Calculated properties

Calculations on a complex of carbon on the aluminum site and magnesium on the aluminum site in alpha-Al₂O₃ in R3̄c, no. 167 (charge +2, spin 1, about C1 symmetry, nucleus: O with 3 Al at 1.86 to 2.06 Å, 2.75 Å from the atom with the most spin) with r2SCAN on HSE06 geometries (remark: in a test radical the isotropic part was over 25% off the all-electron value) yield an isotropic ¹⁷O hyperfine coupling a of -43.0 MHz and an axial ¹⁷O hyperfine coupling b (A∥ = a + 2b) of -52.8 MHz.

With HSE06 hybrid DFT, we obtain for a complex of lutetium on the hafnium site and silicon on the hafnium site in monoclinic HfO₂ in P2₁/c, no. 14 (charge 0, spin 1/2, about C1 symmetry, nucleus: O with 1 Si at 1.74 Å, 1 Hf at 2.24 Å and 1 Lu at 2.85 Å, 2.12 Å from the atom with the most spin) (remark: a lower, rearranged state exists) an isotropic ¹⁷O hyperfine coupling a of -68.2 MHz, an axial ¹⁷O hyperfine coupling b (A∥ = a + 2b) of -78.3 MHz, a quadrupole coupling eQVzz/h of ¹⁷O of 8.35 MHz, a field-gradient asymmetry η of 0.58, a net spin on the atom (in its Voronoi cell) of 0.480 electrons and a net s spin on the atom (in its PAW sphere) of 0.012 electrons.

Calculations on Al on Ga's site next to Li on Ga's site in β-Ga2O3 in C2/m (charge -1, spin 1/2, on the Ga site with 4 O at a mean 1.84 Å and the Ga site with 6 O at a mean 2.00 Å, about C1 symmetry, nucleus: O with 2 Ga at 2.01 Å and 1 Li at 2.05 Å, with the most spin) with r2SCAN on HSE06 geometries (remark: in a test radical the isotropic part was over 25% off the all-electron value) yield an isotropic ¹⁷O hyperfine coupling a of -95.9 MHz and an axial ¹⁷O hyperfine coupling b (A∥ = a + 2b) of -122 MHz.

Calculations on a complex of hafnium on the silicon site and zirconium on the silicon site in alpha-quartz SiO₂ in P3₂21, no. 154 (charge +1, spin 1/2, about C1 symmetry, nucleus: O with 1 Hf at 2.08 Å and 1 Zr at 2.19 Å, with the most spin) with r2SCAN on HSE06 geometries (remark: in a test radical the isotropic part was over 25% off the all-electron value) yield an isotropic ¹⁷O hyperfine coupling a of -90.6 MHz and an axial ¹⁷O hyperfine coupling b (A∥ = a + 2b) of -122 MHz.